Calculations on the 108 O atoms in amorphous In-Ga-O with In:Ga = 2:1 (no defects, quench #3) with DFT-r2SCAN (remark: not checked against measurements; a learned potential made the glass) yield an initial-state σ(ΔEB) of O 1s across atoms of 0.39 eV, a lowest initial-state O 1s BE shift relative to the site average of -0.78 eV and a maximum initial-state O 1s binding-energy shift relative to the mean over these atoms of 1.18 eV.

With DFT-r2SCAN, we obtain for the 108 O atoms in amorphous In-Ga-O with In:Ga = 1:5 (no defects, quench #8) (remark: not checked against measurements; a learned potential made the glass) an initial-state σ(ΔEB) of O 1s across atoms of 0.34 eV, a lowest initial-state O 1s BE shift relative to the site average of -1.29 eV and a maximum initial-state O 1s binding-energy shift relative to the mean over these atoms of 0.89 eV.